Calculated properties

Sc4Al3N7 [R3m, no. 160]; HISS; computed VBM–CBM gap 1.91 eV
Y2GaAl [P4/mmm, no. 123]; HSE06; computed VBM–CBM gap 0.00 eV
Sc2AlN3 [Immm], at 2 GPa; LDA; computed VBM–CBM gap 0.35 eV
MgZnSSe [R3m]; mBJ; computed VBM–CBM gap 3.08 eV